Simulation summary

According to GGA-PBEsol, Se [P3121] has a calculated band gap E<sub>g</sub> of 0.37 eV. As measured, it has a band gap of 1.74 eV.
At the GGA-PBE level, Ag3 Li3 Sn2 [Pmm2] (biaxially strained by -3% in the (001) plane) shows a unit-cell parameter a of 4.635 Å, a lattice parameter b of 5.951 Å, a cell length c of 5.167 Å, a volumetric mass density of 6.780 g cm⁻³, a mean nearest-neighbor separation of 2.846 Å and a shortest Li nearest-neighbour distance of 2.822 Å.
According to r2SCAN+D3(BJ), Ge3 La5 [P6<sub>3</sub>/mcm] (remark: doubtful: it includes the strain energy of another functional's geometry) has a heat of formation of -0.82 eV per atom.
At the GGA-PBE level, Cd1 Hg3 S1 Te3 [Pmm2] (uniaxially strained by +0.75% along [100]) shows a longest Te–X distance (X = first-shell neighbor) of 2.900 Å and a mean ε<sub>trans</sub> of -0.244 %.
According to GGA-PBE, K1 O1 Se1 Ti1 [Pmm2] has a heat of formation of -1.58 eV per atom.
At the r2SCAN meta-GGA level, Nd2CuO4-type La<sub>2</sub>PdO<sub>4</sub> shows a unit-cell parameter a of 4.066 Å, a cell length c of 12.56 Å, a volumetric mass density of 7.168 g cm⁻³, a mean nearest-neighbor separation of 2.234 Å, a shortest La nearest-neighbour distance of 2.385 Å and a longest La–X distance (X = first-shell neighbor) of 2.385 Å. In experiments on it, a = 4.055, c = 12.62 Å (powder) and the density is 7.177 g/cm³ (powder, X-ray).
According to rVV10, Cl4 Cu1 I2 Sr2 [I4/mmm] (under an applied pressure of 1.5 GPa) has a calculated band gap E<sub>g</sub> of 0.00 eV.
According to PBE+U, Ag1 Co1 Cu1 F6 [P4<sub>2</sub>nm] has a magnetization M of 0.56 Bohr magnetons per atom.
At the GGA-PBE level, HfTiSi4 [Amm2] (-2.4% biaxial strain in the (010) plane) shows a volume of 14.9 Å3/atom.
At the GGA-PBEsol level, K<sub>2</sub>TeO<sub>3</sub> (potassium tellurite) [P-3] (biaxially strained by -3% in the (0001) plane) shows a minimum optical phonon frequency ω<sub>min</sub> at the Γ point (imaginary modes negative) of 73.69 cm^-1, an average ε<sub>∞</sub> of 2.985, an isotropically averaged refractive index n(λ → ∞) of 1.728 and an optical anisotropy Δn (n<sub>e</sub> − n<sub>o</sub>) of -0.063.
According to GGA-PBE, B4PAs2Sb [Pmm2] has a longitudinal wave velocity of the polycrystalline aggregate of 7.547 km s⁻¹, a polycrystalline transverse sound velocity of 4.864 km s⁻¹ and an elastic Debye temperature θ<sub>D</sub> of 654.2 K.
According to PBEsol+D3(BJ), K3 Sb1 Te4 [R3c] has an electron effective mass of 0.45 m₀.
At the PET-OMat-S (machine-learned potential) level, C1 O1 V2 [R-3m] shows a minimum optical phonon frequency ω<sub>min</sub> at the Γ point (imaginary modes negative) of 181.2 cm^-1.
According to PET-OMAD-S (machine-learned potential), argutite (germanium dioxide) (uniaxial ε_[001] = -3.6%, ε<sub>⊥</sub> = 0) has an energy difference ΔE with respect to the unstrained lattice of 21.79 meV/atom and a uniaxial stress σ (positive in tension) of -21.30 GPa.
At the GGA-PBEsol level, Nb4 P5 Ta1 [P-6m2] (biaxially strained by -2% in the (0001) plane) shows a volume of 15.2 Å3/atom.
According to r2SCAN meta-GGA, In3Hg5O4 [C2/m] (at 5 GPa) has a N(E) within ~0.4 eV of E<sub>F</sub> of 0.301 states/eV per atom.
According to GGA-PBE, C4 Nb1 Ta3 [Pmm2] (uniaxially strained by +1% along [001]) has a N(E) within ~0.2 eV of E<sub>F</sub> of 0.853 states/eV per atom, an energy difference ΔE with respect to the unstrained lattice of 1.535 meV/atom and a uniaxial stress σ (positive in tension) of 4.298 GPa.
At the GGA-PBE level, Au1 Sb1 Sn8 [C222] (biaxially strained by +3% in the (100) plane) (remark: doubtful) shows a N(E) within ~0.2 eV of E<sub>F</sub> of 0.534 states/eV per atom and an energy difference ΔE with respect to the unstrained lattice of 8.837 meV/atom.
According to WC, Cd1 O2 Zn1 [Cm] (relaxed from Cm polymorph 2) has an energy difference relative to the monoclinic Cm structure (form 1) of -6.09 meV/atom.
According to PBE+U, Ba2 F12 Mn2 V1 [P-1] has a volume of 15.2 Å3/atom.
According to DFT-LDA, Al1 Ca1 Li1 P2 [Pmmm] (biaxially strained by -2.25% in the (001) plane) (remark: doubtful) has an energy difference ΔE with respect to the unstrained lattice of 6.756 meV/atom.
At the r2SCAN meta-GGA level, As1 Br1 Ni2 [P-4m2] shows a heat of formation of -0.05 eV per atom.
According to PET-MAD-S 1.6 (machine-learned potential), antifluorite magnesium germanide [Fm-3m] has a volume of 21.5 Å3/atom.
At the EAM (force field) level, Al3 Co1 Cu1 Ni1 [P3m1] shows a volume of 13.3 Å3/atom.
At the GGA-PBEsol level, Hf2 Ni1 Pt1 Sn2 [R3m] (biaxially strained by +0.75% in the (0001) plane) shows a calculated minimum direct band gap of 1.117 eV.
According to GGA-PBE, Ge1 Mg2 N4 Sn1 [Pc] (biaxially strained by +0.75% in the (100) plane) has a unit-cell parameter a of 5.356 Å, a lattice parameter b of 6.870 Å, a cell length c of 5.786 Å, a volumetric mass density of 4.617 g cm⁻³, a mean nearest-neighbor separation of 1.988 Å and a shortest Sn nearest-neighbour distance of 2.062 Å.
According to PET-MAD-S 1.6 (machine-learned potential), tetragonal calcium titanate [I4/mcm] (biaxially strained by +2% in the (001) plane) has an energy difference ΔE with respect to the unstrained lattice of 8.638 meV/atom and a mean in-plane stress σ<sub>∥</sub> (positive = tensile) of 6.033 GPa.
According to GGA-PBEsol, Co1 Mn2 Ni1 P2 [Pmn2<sub>1</sub>] (biaxially strained by +3% in the (001) plane) has a magnetization M of 0.87 Bohr magnetons per atom.
At the LDA (VWN) level, Cd1 O2 Sn1 [P4mm] (under an applied pressure of 4 GPa) shows a calculated minimum direct band gap of 0.976 eV.
At the GGA-PBE level, Hf1 O6 Sr2 Zr1 [Fm-3m] shows a calculated band gap E<sub>g</sub> of 3.55 eV.
According to GGA-PBE, Al1 O6 Sc3 [R3] (remark: doubtful) has a directionally averaged hole effective mass (harmonic mean) of 1.354 m₀.
At the rev-vdW-DF2 level, As6 B5 In1 [Amm2] (under an applied pressure of 1.5 GPa) shows a longest As–X distance (X = first-shell neighbor) of 2.088 Å and a change in cell volume of -4.999 %.